Computed values

TaNb2Se5 (P63/mmc)
functional: r2SCAN+rVV10
largest local moment: 0.38 μ_B
net magnetization: 0.00 T
unsigned degree of spin polarisation at E_F: 0.00 %
min(E_non-FM) − E_FM: -29 meV per magnetic atom

Mg3TiSe5 (P-3m1)
functional: r2SCAN+rVV10
remark: the magnetic order is undecided
largest local moment: 0.80 μ_B
net magnetization: 0.02 T
unsigned degree of spin polarisation at E_F: 56 %
min(E_non-FM) − E_FM: 0.0 meV per magnetic atom

Mn3Au (Fm-3m)
functional: r2SCAN
largest local moment: 4.05 μ_B
net magnetization: 0.79 T
unsigned degree of spin polarisation at E_F: 7 %
min(E_non-FM) − E_FM: -205.2 meV per magnetic atom

Cu3SnO5 (P1)
functional: HSE06+D3
largest local moment: 0.72 μ_B
net magnetization: 0.00 T
min(E_non-FM) − E_FM: -38 meV per magnetic atom

KSrNbMoO6 (Fddd)
functional: r2SCAN
largest local moment: 0.70 μ_B
net magnetization: 0.00 T
unsigned degree of spin polarisation at E_F: 0.00 %
min(E_non-FM) − E_FM: -38 meV per magnetic atom

GdIrO3 (Imma)
functional: r2SCAN
largest local moment: 6.82 μ_B
net magnetization: 1.24 T

ScMoBe4 (P63/mmc)
functional: r2SCAN
largest local moment: 0.71 μ_B
net magnetization: 0.00 T
unsigned degree of spin polarisation at E_F: 0.00 %
min(E_non-FM) − E_FM: -19 meV per magnetic atom

ZnCrRhO4 (Imma)
functional: r2SCAN+U
largest local moment: 2.44 μ_B
net magnetization: 0.00 T
min(E_non-FM) − E_FM: -10.2 meV per magnetic atom

ZnVN2 (Pna21)
functional: r2SCAN
largest local moment: 0.84 μ_B
net magnetization: 0.25 T
unsigned degree of spin polarisation at E_F: 100 %
min(E_non-FM) − E_FM: 53 meV per magnetic atom

Na3VH6 (P21/c)
functional: r2SCAN+rVV10
remark: the magnetic order is undecided
largest local moment: 1.29 μ_B
net magnetization: 0.20 T
min(E_non-FM) − E_FM: 1 meV per magnetic atom

SrLa2MnO6 (Pmmn)
functional: r2SCAN+U
largest local moment: 2.56 μ_B
net magnetization: 0.00 T
min(E_non-FM) − E_FM: -22.2 meV per magnetic atom

Zn3MoO5 (P3)
functional: r2SCAN
largest local moment: 1.30 μ_B
net magnetization: 0.00 T
unsigned degree of spin polarisation at E_F: 0.00 %
min(E_non-FM) − E_FM: -17 meV per magnetic atom

Ti4Mo2Mn7 (R-3m)
functional: r2SCAN
largest local moment: 2.66 μ_B
net magnetization: 0.00 T
unsigned degree of spin polarisation at E_F: 0.00 %

KBa11Ti9V3N24 (Cmm2)
functional: r2SCAN
largest local moment: 0.53 μ_B
net magnetization: 0.00 T

Mn4BiAs2 (R-3m)
functional: r2SCAN
largest local moment: 4.17 μ_B
net magnetization: 0.00 T
unsigned degree of spin polarisation at E_F: 0.00 %
min(E_non-FM) − E_FM: -237.3 meV per magnetic atom

AuCrSnTe5 (P2/m)
functional: r2SCAN+rVV10
largest local moment: 3.16 μ_B
net magnetization: 0.00 T
unsigned degree of spin polarisation at E_F: 0.00 %
min(E_non-FM) − E_FM: -36 meV per magnetic atom